Calculated properties

Compound	Space group	Method	Ni spin moment [Bohr magnetons]	measured
barium nickel fluoride	Cmc21, no. 36	r2SCAN+U	1.73	ordered moment 2 μB (for Ni, approximate, moments along b)